Calculated properties

rev-vdW-DF2//r2SCAN+rVV10 gives SiMe3(NHSiMe3) adsorbed on amorphous Si3N4 with 4.3 NH2 and 4.3 NH per nm² (not dissociated, surface concentration 0.86E14 cm-2) (remark: not checked against measurements; one small patch, and a learned potential made the glass; the surface is metastable, as it has a lower form) an adsorption energy (negative if bound) of -0.69 eV.

r2SCAN + spin-orbit coupling + Boltzmann transport with a constant mean free path gives CaNiGa$_2$ (Cmcm) (r2SCAN-optimized geometry with lattice parameters a < c < b) (remark: not checked against measurements) a transverse orbital magnetoresistance Δρ/ρ (averaged over three axes, with field times mean free path at 100 T nm) of 2.5 %, a transverse orbital magnetoresistance Δρ/ρ (averaged over three axes, with field times mean free path at 1000 T nm) of 60 %, a longitudinal orbital magnetoresistance Δρ/ρ (averaged over three axes, with field times mean free path at 100 T nm) of 0.46 % and a longitudinal orbital magnetoresistance Δρ/ρ (averaged over three axes, with field times mean free path at 1000 T nm) of 10 %.

HSE06 at r2SCAN's lattice predicts that Ga on Si's site next to interstitial H in zinc-blende SiGe (F-43m) (an ordered alloy, charge 0, Cs symmetry) has a bond length H-Ge (at the defect, 64-site cell, one k-point) of 1.577 Å.

rev-vdW-DF2 with HSE06 band edges gives an aluminum-on-zirconium substitution in zirconia (ZrO$_2$) (Pca2$_1$) (μ$_i$ = μ$_i$(pure element) for every species) (remark: not checked against measurements) a formation energy with Fermi level in mid gap of 3.11 eV and a most stable charge with Fermi level in mid gap of -1 e.

ωB97X-D3(BJ) predicts that the IrF$_6$···HN(CH$_3$)$_2$ reactant complex on the gas-phase protonolysis pathway to Ir(N(CH$_3$)$_2$)F$_5$ + HF (quartet electronic state) has a Ir-F distance (bond that the reaction breaks) of 1.96 Å, a Ir-F Mayer bond order (bond that the reaction breaks) of 0.59, a H-N distance (bond that the reaction breaks) of 1.06 Å, a H-N Mayer bond order (bond that the reaction breaks) of 0.84, a Ir-N distance (bond that the reaction forms) of 3.53 Å and a Ir-N Mayer bond order (bond that the reaction forms) of 0.00.

PBEsol ΔSCF on r2SCAN+rVV10 geometries gives an F atom (in F3W; bonded to W, and to Ru of the surface; one of 2 alike) of the adsorbed product of the step WF4* → WF3* + F* (earlier: WF6 dissociates at its bond to F, then the fragment gives F to the face) on bare Ru(0001) (coverage 0.99 per nm²) (remark: not checked against measurements; the product may have lower forms) a core-level F 1s binding-energy shift (relative to F bonded to W in gaseous WF6, after adding the adsorbate-free surface's work function) of -3.96 eV.

HSE06 gives an interstitial iron atom in 4H-silicon carbide (4H polytype, charge -1, spin 1/2, about C1 symmetry, nucleus: C with 4 Si at 1.80 to 2.03 Å and 1 Fe at 1.98 Å, 1.98 Å from the atom with the most spin) an isotropic ¹³C hyperfine coupling a of -4.88 MHz, an axial ¹³C hyperfine coupling b (A∥ = a + 2b) of 4.28 MHz, a net spin on the atom (in its Voronoi cell) of 0.048 electrons and a net p spin on the atom (in its PAW sphere) of 0.026 electrons.

RPBE//rev-vdW-DF2 predicts that splitting of chemisorbed SiIOH into adsorbed SiOH and an iodine adatom on Si-terminated Mo$_3$Si(110) (remark: not checked against measurements) has a reaction energy (each species adsorbed separately) of -0.13 eV.

r2SCAN+rVV10 gives a free-standing (100) slab of tetragonal (P42/nmc) HfO$_2$ with 6 cation layers (Miller indices referred to a 3.6 × 3.6 × 5.2 Å cell, clean surface) (remark: not checked against measurements; the film left that phase as it relaxed, and what it became depends on the search) an excess stress per face along the cell's 5.16 Å edge (positive if tensile) of -5.99 N/m, an excess stress per face perpendicular to the cell's 5.16 Å edge (positive if tensile) of 9.43 N/m and a magnitude of the shear excess stress per face along the cell's 5.16 Å edge of 0.03 N/m.

LAK on r2SCAN geometries gives an O atom (bonded to 3 In and 1 Zn; 3.71 Å from the defect) at an O vacancy (charge +2; the missing O was bonded to 1 In, 1 Ga and 2 Zn; nearest metals In at 2.3 Å, Zn at 2.4 Å, Zn at 2.5 Å, Ga at 3.1 Å and Zn at 3.2 Å) in amorphous In-Ga-Zn oxide (In:Ga:Zn = 4:1:1) (remark: such values missed their lab check; a learned potential made the glass; includes a lasting rearrangement of the glass; the sign means little, as η is near 1) a quadrupole coupling C_Q of ¹⁷O of -2.42 MHz.

scalar-relativistic LDA gives an isolated system of two neutral rubidium atoms (lowest electronic state found, relative to the separated-atom limit) (remark: not checked against measurements) an interaction energy (3.5 Å apart) of -0.511 eV.

r2SCAN+rVV10 on rescaled rev-vdW-DF2 geometries gives Hf_Ni in NiSi(111) (Ni/Si-terminated, site depth 0.3 Å) (c > a > b cell setting, Hf does not stay on the site when relaxed) (remark: the same calculation in rev-vdW-DF2 missed its lab check on pure metals) a substitution energy (Hf taken from solid Hf, Ni returned to ferromagnetic solid Ni) of 0.29 eV.

PBE0-D3(BJ)//ωB97X-D3(BJ) gives gaseous HCHO (name: formaldehyde) a vertical ionization energy of 10.76 eV and an adiabatic ionization energy of 10.67 eV.

r2SCAN predicts that amorphous indium gallium zinc oxide (In:Ga:Zn = 2:3:1 in atomic ratio) with interstitial oxygen (q = -1, d(O–Zn) = 1.93, 1.94 Å, d(O–Ga) = 2.09 Å) (remark: a learned potential made the glass) has a Bader charge of that O of -0.97 e.

r2SCAN+rVV10 gives nitrogen adatom on bare amorphous InGaZnO$_4$ (surface concentration 0.86E14 cm-2) (remark: one small patch, and a learned potential made the glass; a bond of the surface opens) a deformation energy of the surface of 2.17 eV, an interaction energy of the deformed adsorbate and surface of -4.45 eV, a nonlocal dispersion term of the adsorption energy of -0.06 eV, a zero-point energy change on adsorption of 0.11 eV and a highest harmonic wavenumber of the adsorbate of 1111 cm-1.

transition-state theory on optB88-vdW//r2SCAN+rVV10 gives dicarbonyl(methylcyclopentadienyl)(nitrosyl)molybdenum adsorbed on a full inhibitor layer of acetic acid (bound by AcOH → C2H3O2* + ½ H2; 5.6 per nm²), less one molecule per cell, on TiN (100), bare (surface cell area 1.78 nm²) (remark: not checked against measurements; its electronic state is in doubt; with estimated vibrations) a Arrhenius activation energy of molecular desorption (250 °C) of 1.38 eV, a log10 of the rate constant of molecular desorption in s⁻¹ (150 °C) of 4.0, a log10 of the rate constant of molecular desorption in s⁻¹ (250 °C) of 7.2 and a log10 of the rate constant of molecular desorption in s⁻¹ (350 °C) of 9.3.